Computed values

formula, system, functional, remark, result
"a rearranged form of amorphous Ta2O5 with OH, after replacing 0.8 OH per nm² by Br", 1.27 nm² cell, r²SCAN+rVV10, from a provisional projection; one patch of a glass that a learned potential made; the starting surface has a lower form, "avg. ICOHP (Ta–O back bonds, intact), before modification, surface Ta binding 1 added Br -6.15 eV; final-state average ICOHP of the unbroken back bonds to O of surface Ta atoms having 1 added Br neighbors -6.36 eV"
"initially bare rutile SnO2(110), after replacing 7.0 O per nm² by 2 Br each", 1.29 nm² cell, r²SCAN+rVV10, "a rebuilt layer, which a real surface needn't reach; from a provisional projection; sensitive to the slab's thickness", "avg. ICOHP (Sn–O back bonds, intact), before modification, surface Sn binding 1 added Br -4.67 eV; final-state average ICOHP of the unbroken back bonds to O of surface Sn atoms having 1 added Br neighbors -5.07 eV"
hydroxylated MgO(111) (13.1 bridging OH/nm²) after OH → F exchange at 9.8 sites per nm², 0.92 nm² cell, r²SCAN+rVV10, from a provisional projection, "avg. ICOHP (Mg–O back bonds, intact), before modification, surface Mg binding 2 added F -1.39 eV; final-state average ICOHP of the unbroken back bonds to O of surface Mg atoms having 2 added F neighbors -1.38 eV"
"initially bare rutile GeO2(110), after adsorbing 3.7 HBr per nm²", 1.07 nm² cell, r²SCAN+rVV10, from a provisional projection; sensitive to the slab's thickness, "avg. ICOHP (Ge–O back bonds, intact), before modification, surface Ge binding 1 added Br -6.25 eV; final-state average ICOHP of the unbroken back bonds to O of surface Ge atoms having 1 added Br neighbors -5.40 eV"
"hydroxylated α-Al2O3(1-102), with 4.1 terminal OH and 4.1 bridging OH per nm², after replacing 5.8 OH per nm² by Br", 1.22 nm² cell, r²SCAN+rVV10, "a rebuilt layer, which a real surface needn't reach; from a provisional projection; the starting surface has a lower form", "avg. ICOHP (Al–O back bonds, intact), before modification, surface Al binding 1 added Br -4.71 eV; final-state average ICOHP of the unbroken back bonds to O of surface Al atoms having 1 added Br neighbors -4.38 eV"
"α-quartz SiO2(10-10) with 7.6 vicinal silanols per nm², after adsorbing 6.1 HCl per nm²", 1.31 nm² cell, r²SCAN+rVV10, from a provisional projection, "avg. ICOHP (Si–O back bonds, intact), before modification, surface Si binding 1 added Cl -8.96 eV; final-state average ICOHP of the unbroken back bonds to O of surface Si atoms having 1 added Cl neighbors -8.81 eV"
"TiO2-terminated tetragonal SrTiO3(001), initially bare, with 5.0 O per nm² each replaced by 2 Cl", 1.21 nm² cell, r²SCAN+rVV10, "a rebuilt layer, which a real surface needn't reach; from a provisional projection", average ICOHP of the intact Ti–O back bonds before surface modification (lifted surface Ti bonded to 3 added Cl) -4.74 eV; ICOHP_avg of retained Ti–O back bonds following the modification step (lifted surface Ti coordinated by 3 introduced Cl) -6.26 eV